Calculated properties

Formula  Case  Theory  Remark  300 K thermal resistivity rise due to defects [m K/kW]
beta-silicon nitride  C incorporated on the Si sublattice (C(Si)), direction-averaged, at a neutral defect density of 1e20 cm^-3  PBEsol (partly with r2SCAN force constants) + T-matrix and Boltzmann transport  the same calculation in r2SCAN missed its lab check; this method makes the pure crystal's conductivity far too high  1.8